{"compound": "Heusler AlNi2Sc", "system": "(1 1 0) surface plane, 8.5 Å thick", "method": "DFT-r2SCAN", "nearest-neighbor distance averaged over all atoms [Å]": 2.500, "film thickness t from the outermost nuclear positions [Å]": 6.688, "minimum interatomic distance [Å]": 2.448}